{"compound": "VPt3", "space_group": "Pm-3m", "method": "HISS", "calculated VBM–CBM gap [eV]": 0.00}
{"compound": "Al1 As1 B2 Ga1 Sb3", "space_group": "Pm, No. 6", "method": "TASK", "harmonic mean of the directional hole effective masses [m_0]": 0.187}